Computed values

formula  system  method  remark  ground-state q_Bader(Mo) [e]  Bader charge of Mo with the core hole (hole charge included) [e]  spread of the Mo 3d5/2 initial-state shifts across like atoms (highest minus lowest) [eV]
bare Mo(110) slab  surface Mo atom (bonded to 10 Mo, and to O of the adsorbate; level with the adsorbate-free surface's top heavy atom; one of 2 alike) beside reacted SO2 (split into 2 × O (on Mo) and S (on Mo)), surface concentration Γ = 0.89 nm⁻²  r2SCAN on r2SCAN+rVV10 geometries  other products may be lower  0.33  -0.11  0.20